First-principles data

crystal, space group, system, method, remark, result
Mn3CoSi6, "P-4c2, no. 116", -, r2SCAN meta-GGA, -, average volume per atom 12.1 Å³ per atom
Ca4ZnO5, "I4/m, no. 87", -, r2SCAN meta-GGA, -, theoretical density 3.92 g/cc; energy above the lowest-energy combination of other phases 65 meV atom⁻¹; cohesive energy Ec 5.24 eV/atom
MoHg7As7P6, "R3, no. 146", -, r2SCAN meta-GGA, -, computed band gap 0.69 eV
BaSr3Ti2Ge2O12(201) surface, "P4/mmm, no. 123", -, r2SCAN meta-GGA, may be polar, surface energy σ 1.32 J m⁻²
SnTeO4F2(010) surface, "Pbcn, no. 60", -, r²SCAN+rVV10, -, semilocal EA 7.22 eV; IE (semilocal DFT) 9.51 eV
KNa11Rh6F36, "R3, no. 146", -, r2SCAN meta-GGA, -, elastic shear modulus 19 GPa; tensile modulus 48 GPa
Mg9Be, Pmmn, -, "a learned potential, on a structure that the potential relaxed and DFT didn't", -, "equilibrium volume V0 from ML force field relaxation only (no DFT relaxation) 21.00 Å³ per atom; formation energy from a machine-learning potential on its own relaxed structure without DFT relaxation 0.123 eV/atom; ML-potential decomposition energy (negative if stable, structure relaxed by the potential and not by DFT) 123 meV atom⁻¹"
Lu7ScHf6N14, "R-3, no. 148", -, r2SCAN meta-GGA, -, theoretical density 12.25 g/cc; energy above the lowest-energy combination of other phases 5 meV atom⁻¹; cohesive energy Ec 7.03 eV/atom
RhCuAs, P4/nmm, -, r2SCAN meta-GGA, -, magnetization M 0.00 μ_B/atom
VS2, P1, -, r²SCAN+U+rVV10, the magnetic order is undecided, largest atom-resolved magnetic moment 1.25 μB; magnetization 0.21 T; Fermi-level spin polarization magnitude 71 %; energy of the lowest non-ferromagnetic order relative to the ferromagnetic state 1 meV per magnetic atom
Sc2Fe3Co, "P6_3/mmc, no. 194", -, r2SCAN meta-GGA, -, elastic shear modulus 74 GPa; tensile modulus 184 GPa
LiFeO2, "Fd-3m, no. 227", -, HSE06 hybrid DFT, -, magnetization M 1.25 μ_B/atom
LuIn3O6, Ia-3, -, HSE06 hybrid DFT, -, ΔHf -2.11 eV/atom
AuCO3(100) surface, "Cmcm, no. 63", -, r2SCAN meta-GGA, perhaps lowered by a distortion, surface energy σ 0.09 J m⁻²
Li4Th2Bi2Te3, "R-3m, no. 166", -, r²SCAN+D4, -, energy per unit area required to peel a layer from the bulk 12.1 meV/Å^2
Ga4GeSiTe4, P3m1, (11-20) surface, r²SCAN+rVV10, -, surface energy σ 0.77 J m⁻²
Al15Ti8NbO40, Pm, -, HSE06 hybrid DFT, the magnetic order is undecided, magnetization M 0.03 μ_B/atom
Zr3Ti6SbO20, "P1, no. 1", -, DD-r²SCANH with spin-orbit coupling, -, Eg^dir − Eg (DD-r2SCANH) 0.02 eV
Ba6ZnSnON, "P2, no. 3", -, r2SCAN meta-GGA, -, largest atom-resolved magnetic moment 0.52 μB; magnetization 0.00 T; energy of the lowest non-ferromagnetic order relative to the ferromagnetic state -95 meV per magnetic atom
MgZrS3, R-3, -, r²SCAN+rVV10, -, theoretical density 3.37 g/cc; energy above the lowest-energy combination of other phases 34 meV atom⁻¹; cohesive energy Ec 5.11 eV/atom
RuSi(101) surface, "Pnma, no. 62", -, DFT (PBEsol), -, work function Φ 5.06 eV
Li6BiTaO8, "P2, no. 3", "neutral O vacancy defect, oxygen chemical potential at its upper limit", HSE06 hybrid DFT, -, E_f 1.38 eV
Ba5(BO3)3Br, "Pnma, no. 62", -, r²SCAN+rVV10, -, theoretical density 5.21 g/cc; energy above the lowest-energy combination of other phases 25 meV atom⁻¹; cohesive energy Ec 6.20 eV/atom
TlTi2CO2, "P6_3/mmc, no. 194", -, r2SCAN meta-GGA, -, theoretical density 7.43 g/cc; energy above the lowest-energy combination of other phases 152 meV atom⁻¹; cohesive energy Ec 5.98 eV/atom; density of states at the Fermi energy 0.28 per eV per atom
Zn16Ge16AsN31, "P1, no. 1", -, r2SCAN meta-GGA, -, compression modulus 178 GPa
Ta2CTe2, "P6_3mc, no. 186", -, rev-vdW-DF2, -, theoretical density 10.68 g/cc; energy above the lowest-energy combination of other phases 17 meV atom⁻¹; density of states at the Fermi energy 0.14 per eV per atom
Li13Zn11N12(010) surface, "P1, no. 1", -, r2SCAN meta-GGA, -, surface energy σ 1.09 J m⁻²
AcMo6S8, "R-3, no. 148", -, r2SCAN meta-GGA, -, average volume per atom 19.3 Å³ per atom
K4Mo2O6S2·3H2O, C2/c, -, r2SCAN meta-GGA, -, magnetization M 0.00 μ_B/atom
AgIn5Se8, "Pmma, no. 51", -, r²SCAN+rVV10, -, theoretical density 5.95 g/cc; energy above the lowest-energy combination of other phases -11 meV atom⁻¹; cohesive energy Ec 3.35 eV/atom
TlAsO3, R-3, -, r²SCAN+rVV10, -, ΔHf -1.29 eV/atom
La2SiO3S2(110) surface, "I4/m, no. 87", -, r2SCAN meta-GGA, -, valence band maximum below the vacuum level 5.76 eV